Calculated properties

[r2SCAN on r2SCAN+rVV10 geometries] bare Si(100), with buckled dimers (p(2×2)), I atom (bonded to Hf; one of 2 alike) of intact adsorbed HfI4, coverage 0.85 per nm²: Bader charge on I in the ground state = -0.52 e, Bader charge on core-ionised I, counting the hole's positive charge = 0.09 e, adsorbate Bader electron gain in the core-hole state (overstates charge transfer) = 0.37
[r2SCAN ΔSCF] amorphous InGaZnO4, In atom (with a share of the trapped electrons; neighbours O at 2.08, 2.11, 2.12 and 2.63 Å; nearest metal In at 2.68 Å; 3.21 Å from the defect) at interstitial H (charge -1; as a hydroxyl; nearest metals Ga at 2.5 Å, Zn at 2.7 Å, In at 3.0 Å, In at 3.2 Å and Zn at 3.6 Å) (remark: not checked against measurements; a learned potential made the glass; metals trap two of the electrons, and in HSE06 such forms are almost never as stable as charge +1; includes a lasting rearrangement of the glass; without the cell's charged background, about 0.2 eV higher per unit of positive charge): In 3d chemical shift in binding energy, referenced to the average of all In sites in the defect-free film = -0.38 eV
[RPBE on rescaled r2SCAN geometries] Hf (hafnium) (P6₃/mmc), O in an interstitial position (Oᵢ), most stable site, O next to 6 Hf, O taken from O2 gas (remark: the same calculation in r2SCAN missed its lab check on heats of solution): dissolution energy neglecting zero-point vibrations = -4.99 eV, E_sol incl. r2SCAN ZPE = -4.96 eV
[HSE06] interstitial oxygen in a monoclinic ZrO₂(010) stack between TiN(001) electrodes, 2.1 Å from the electrode's outer plane at interface 2, 9.2×10¹³ per cm² (remark: one site in one model; the defect moves or rebonds away from this site; includes a wider rearrangement of the stack; only its sign was checked against measurements): change in electron barrier height, ΔΦ_B,n (positive = higher EWF) = 0.15 eV
[LAK on r2SCAN geometries] amorphous phase of In-Ga-Zn-O with 1:3:2 cation stoichiometry, Ga atom (bonded to 4 O; 3.49 Å from the defect) at an O vacancy holding two H (charge +2; as one H on metal and a hydroxyl; the missing O was bonded to 1 In, 1 Ga and 2 Zn; nearest metals Ga at 1.7 Å, Zn at 2.1 Å, Zn at 2.3 Å, In at 2.8 Å and Ga at 3.5 Å) (remark: such values missed their lab check; a learned potential made the glass; the sign means little, as η is near 1): C_Q(⁷¹Ga) = 13.6 MHz
[r2SCAN] amorphous In-Ga oxide (In:Ga = 1:5), O atom (bonded to 1 In and 2 Ga at 1.86 to 2.05 Å), defect-free, quenched sample 1 (remark: such values missed their lab check; a learned potential made the glass): ¹⁷O quadrupole coupling constant (C_Q) = 5.57 MHz, asymmetry parameter of the nuclear quadrupole interaction = 0.28
[ωB97M-V//ωB97X-D3(BJ)] gaseous As(OMe)3, name: trimethoxyarsine: O 2p character of the orbital vacated on vertical ionization = 55 %, As 4p character of the orbital vacated on vertical ionization = 19 %, As 4s character of the orbital vacated on vertical ionization = 12 %, H 1s character of the orbital vacated on vertical ionization = 6 %, C 2p character of the orbital vacated on vertical ionization = 4 %, r_rms of the orbital vacated on vertical ionisation = 1.9 Å
[CCSD(T)//ωB97X-D3(BJ)] gas-phase dissociative electron attachment e⁻ + iPr-fmd → CH3CHNCHNCH(CH3)2⁻ + CH3, parent molecule: the neutral radical of the N,N'-diisopropylformamidinato ligand (remark: not checked against measurements): 0 K thermochemical threshold energy = 1.14 eV
[rev-vdW-DF2//r2SCAN+rVV10] bare W(110), reaction Mo(MeCp)(CO)2(NO) → Mo(MeCp)(CO)(NO)* + CO* (Mo(MeCp)(CO)2(NO) = dicarbonyl(methylcyclopentadienyl)(nitrosyl)molybdenum) at a full inhibitor layer of acetylacetone (enol) (bound by Hacac → C5H7O2* + ½ H2; 2.7 per nm²), 1.48 nm² cell (remark: not checked against measurements; the top may be a constrained point on the way into the layer): apparent activation energy relative to the separated reactants = 1.96 eV, E_TS(inhibited) − E_TS(uninhibited), each at its best site = 7.75 eV
[r2SCAN+rVV10] B3-type AlN with Y at 8.33% cation-site occupancy, stress-free, one quasi-random Al44Y4N48 cell (remark: not checked against measurements): relative energy with respect to the wurtzite phase = 91.6 meV per formula unit
[r2SCAN+rVV10] OH-terminated α-cristobalite SiO₂(101) with 4.9 single Si-OH groups per nm², gain peak (mostly the antisymmetric C-H stretch of CH3 bonded to C) in the infrared difference spectrum (after less before, reacting groups only, field normal to the surface, 20 cm-1 line width) of the step O-H* + Si(nPr)Cl3 → O-Si(nPr)Cl2* + HCl, 1.6 nm² cell (remark: not checked against measurements; the product may have lower forms): height-matched single-line IR intensity gained per simulation cell = 21 km/mol
[PBEsol] α-PbO2-type TiO2 with 2 N for O and 1 O vacancy in 8 formula units, lowest arrangement found, stress-free (remark: the same calculation in r2SCAN+rVV10 missed its lab check; the α-PbO2-type cell is partly reconstructed; these methods wrongly put other TiO2 phases below rutile; the α-PbO2-type cell's phonons weren't tested): E_rel (rutile reference) = -43.5 meV per formula unit
[RPBE//rev-vdW-DF2] CH₃C(C)C(CC)CHCHCC* dissociation into CH₃C(C)C(C)CHCHCC* and C* on Ru(0001): E_a from the adsorbed reactant = 0.55 eV
[HSE06 ΔSCF on r2SCAN+rVV10 geometries] HfO₂(1̄11) (monoclinic, hydroxylated, 2.3 terminal OH nm⁻² + 2.3 bridging OH nm⁻²), C atom (in C9H17HfN2O3; bonded to H, 2 C and Hf; one of 5 alike) of the adsorbed product of the step O-Hf(C5H5)(NMe2)2* + O3 → O-Hf(C5H5)(NMe2)(NMeCH2-OOOH)* (earlier: HfCp(NMe2)3 binds at O-H and loses NMe2 as HNMe2), coverage 0.76 per nm² (remark: not checked against measurements; the product may have lower forms): shift in carbon 1s binding energy from that of carbon bonded to H, 2 C and Hf in gaseous cyclopentadienyltris(dimethylamido)hafnium = -0.22 eV
[r2SCAN+rVV10] a free-standing (100) film of 8 cation layers cut from rock salt (Fm-3m) ZnO, bare (remark: the same calculation in HSE06 missed its lab check; the k-mesh can miss a band edge): ionisation energy I from bulk E_v (mean of top and bottom faces) = 5.31 eV
[RPBE//r2SCAN+rVV10] adatom on Cu(111), reaction CuCl(NH3)* → CuCl(NH3)(g) at the added Cu atom (originally bonded to 3 Cu), 1.37 nm² cell (remark: not checked against measurements; a state may be metastable): energy required for desorption of the etch product = 0.64 eV
[ωB97M-V//r2SCAN+rVV10] SiH₂I₂-adsorbed hydroxylated bixbyite Y₂O₃ (111) surface, 3.1 bridging OH groups/nm², coverage 0.52 per nm², intact (remark: not checked against measurements; at best metastable, as a reacted form is lower in r2SCAN+rVV10): ΔE_ads (negative means binding) = -1.89 eV
[harmonic transition-state theory on r2SCAN+rVV10//rev-vdW-DF2] dissociation of adsorbed CH₃CH₂C into adsorbed CH₃CHC and H on the Co/Si-terminated CoSi(100) surface (remark: the same calculation in rev-vdW-DF2 missed its lab check on barriers; the slab's lower magnetic state isn't used): log10 of the forward rate constant in s⁻¹ at 200 °C = 6.0, log10 of the forward rate constant in s⁻¹ at 300 °C = 7.3, log10 of the forward rate constant in s⁻¹ at 400 °C = 8.2, base-10 logarithm of the per-site reverse rate constant in s⁻¹ at 300 °C and unit coverages = 10.0
[HSE06] Si₂N₂O on a Si(001) substrate, Si dangling bond (backed by three Si, a centre of the Pb family) near the interface, 0.8 Å into the Si from interface 1, total charge 0, reaction: Si• + HF → Si-F + H (remark: one path at one site in one model; the released atom ends up bonded, not free; an end point may not be fully relaxed; not checked against measurements): apparent reaction barrier measured from the isolated neutral dangling bond and gaseous HF = 1.27 eV, relative energy of the final state (zero: separated neutral dangling bond and HF gas molecule) = -0.57 eV, reaction energy from isolated reactants to isolated products = 0.61 eV
[RPBE//rev-vdW-DF2] surface dissociation step C₂H₂(ad) → 2 CH(ad) on molybdenum(110) (remark: not checked against measurements): reaction energy for separately adsorbed reactants and products = -0.05 eV
[r2SCAN-D4//ωB97X-D3(BJ)] ligand-exchange channel of the gas-phase Co(CH₂CHCH₂)(CO)₃ + SiH₃N(CH₃)₂ reaction leading to Co(N(CH₃)₂)(CO)₃ + SiH₃CH₂CHCH₂ (remark: not checked against measurements; a ground state's spin is unsure): enthalpy of reaction at 298 K = 133.0 kJ/mol
[ωB97M-V//r2SCAN+rVV10] hydroxylated alpha-Al₂O₃ (0001) surface with 15.3 bridging OH groups per square nanometre, reaction O-H* + SiMe3(OMe) → O-SiMe3* + MeOH (first ligand exchange), 1.37 nm² cell (remark: not checked against measurements): precursor-state adsorption energy before reaction (negative = bound) = -0.77 eV, reaction energy with both reactants and products at infinite separation = 1.48 eV, reaction energy from separated reactants to separated products, best site found = -0.13 eV, energy of the adsorbed products relative to the separated reactants, before desorption = 0.84 eV, energy required to desorb the gaseous product = 0.65 eV
[rev-vdW-DF2] parallel bilayer of PtS2 on HfS2 midway between AbC AbC and AbC BcA stacking, sites lettered from the bottom, anions in capitals, strained to a common lattice (remark: not checked against measurements): electrostatic potential difference (vacuum above minus vacuum below) = -41.0 mV
[transition-state theory on optB88-vdW//r2SCAN+rVV10 (no better than guessing on published processes)] clean Mo(110) surface versus an a-SiO₂ surface with 4.1 OH groups per nm², initial uptake of tricarbonyl(trimethylenemethane)ruthenium after the inhibitor acetylacetone (enol) (100 Pa; a layer with a one-molecule gap in each cell wherever it stays), precursor at 10 Pa (remark: r2SCAN+rVV10 missed its lab check on sticking probabilities; first steps on ideal surfaces, not a film's selectivity; one patch of a glass that a learned potential made; the limits are for a further step that takes 1 s or no time; the reference surface relaxed to a lower form; the slab has a lower form; this approach missed its lab check on selectivity; uptake on Mo(110) is rough): lower limit of log10 of the uptake-rate ratio Mo(110)/SiO₂ at 250 °C = -3.1, lower limit of log10 of the uptake-rate ratio Mo(110)/SiO₂ at 350 °C = -2.8, orders of magnitude by which uptake on Mo(110) is faster than on SiO₂ at 250 °C, upper limit = -0.8, orders of magnitude by which uptake on Mo(110) is faster than on SiO₂ at 350 °C, upper limit = 1.1